DFT-r2SCAN gives a Bi-for-Ta substitution in Ta2Co in I4/mcm (on 1 of 16 sublattice sites) a substitution energy of 1.88 eV.
DFT-r2SCAN gives the (001) surface of Ba3Sr in Cmcm (13.7 Å film) a surface energy γ of 0.35 J/m^2.
DFT-r2SCAN predicts that CuTiGe in P63mc has a formation enthalpy of -0.43 eV per atom.
r2SCAN+D3(BJ)-ATM gives a neutral vacant Te site (site 2 of 7) in HgZn6Te7 in P1 (pure-element reservoirs, 28-atom supercell) an energy of formation of 3.38 eV.